First-principles data

When MnNbTe5 [P21/m] is calculated with HSE06 hybrid DFT, the calculated band gap is 0.00 eV.
We ran r2SCAN meta-GGA on NiPt [Cm, no. 8] and found that its sizes of spin moments (with spin-orbit coupling, Pt) is 0.30 μB and its net spin moment (with spin-orbit coupling) is 1.16 μB per formula unit.
We ran r²SCAN+U on LaCrO₄ [P2₁/c, no. 14] and found that its Curie temperature is 15 K, its mean field temperature is 19 K, its Curie Weiss temperature is 19 K, its magnon bandwidth is 17 meV, its spin wave stiffness is 41 meV Å² and its exchange stiffness is 0.20 pJ/m.
When CsRbPbF₆ [P312, no. 149] is calculated with r²SCAN shifted to the HSE06 gap, the onset of direct absorption at 1 per μm is 6.17 eV, the calculated onset above band gap is 0.33 eV, the onset of direct absorption at 10 per μm is 6.34 eV, the direct absorption at 589 nm is 0.00 per μm and the efficiency of an ideal solar cell 0.5 μm thick by direct absorption is 0.0 %.
We ran r²SCAN+U+rVV10 on Cr2BrCl3 [Pm] and found that its electron mass (along b) is 1.0 m_e and its electron mass (along c) is 1.7 m_e.
We ran r2SCAN meta-GGA on BaSrNi₂As₄ [Amm2, no. 38] and found that its electrons per atom (filled shells, As 4p) is 3.9 and its band centre from the Fermi level (filled shells, As 4p) is -3.27 eV.
When TiNbGe [P4/nmm] is calculated with r2SCAN meta-GGA, the colour CIELAB (L*) is 76, the colour CIELAB (a*) is 2, the colour CIELAB (b*) is -2 and the colour CIELAB (C*) is 3.
When HfCoAs2 [P4/nmm] is calculated with r²SCAN+SOC, the orbital moments (spins along c, Co) is 0.052 μB and the orbital moments (spins along a, Co) is 0.047 μB.